Calculated properties

[optB88-vdW] L12 HfRh₃, (1 1 1) surface, 9.1 Å thick film: density of states within about 0.2 eV of the Fermi level = 1.042 states/eV per atom
[PBE+D4] CuSe (F-43m), (110) surface, 9.6 Å film: density of states within about 0.2 eV of the Fermi level = 0.806 states/eV per atom
[r²SCAN] B11 TiCu, (1 0 1) surface, 8.3 Å thick film: density of states within about 0.2 eV of the Fermi level = 0.894 states/eV per atom
[PBE+D3(BJ)] AgCuAl3 (P3m1): density of states within about 0.2 eV of the Fermi level = 0.291 states/eV per atom
[PBEsol] AlCu intermetallic, (112̄0)-oriented slab, thickness t ≈ 8 Å: density of states within about 0.2 eV of the Fermi level = 0.365 states/eV per atom
[PBE+D3(BJ)] NbWS₂Se₂ (Cm): density of states within about 0.2 eV of the Fermi level = 0.495 states/eV per atom
[LDA] Cu, (111)-oriented slab, thickness t ≈ 8 Å: density of states within about 0.2 eV of the Fermi level = 0.343 states/eV per atom
[PBE] NbC (niobium carbide), (001)-oriented slab, thickness t ≈ 11 Å: density of states within about 0.2 eV of the Fermi level = 0.375 states/eV per atom
[LDA] TaSiAs (P4/nmm), (1 0 0) surface, 7.0 Å thick film: density of states within about 0.2 eV of the Fermi level = 0.618 states/eV per atom
[LDA] PaC₂ (protactinium carbide) (I4/mmm), (0 0 1) surface, 6.1 Å thick film: density of states within about 0.2 eV of the Fermi level = 1.415 states/eV per atom
[r²SCAN] TaB₂ (tantalum boride), (112̄0)-oriented slab, thickness t ≈ 9 Å: density of states within about 0.2 eV of the Fermi level = 0.263 states/eV per atom
[WC] Fe₃Ni₂ intermetallic (R3̄m), (101̄1) surface, 9.9 Å thick film: density of states within about 0.2 eV of the Fermi level = 1.176 states/eV per atom, spin polarisation near the Fermi level = -72.70 %, largest spin moment on one atom = 2.959 μB